First-principles data

cubic Y2O3 (Ia-3, cubic), N incorporated on the O sublattice, charge +3, spin 1, about C1 symmetry, nucleus: Y with 5 O at 2.15 to 2.38 Å and 1 N at 2.45 Å, 2.45 Å from the atom with the most spin | r2SCAN on HSE06 geometries (remark: this charge is never the stable one; the isotropic part lacks core polarization) | isotropic part of the ⁸⁹Y hyperfine tensor 3.79 MHz | ⁸⁹Y uniaxial hyperfine constant (A∥ − a_iso)/2 -2.34 MHz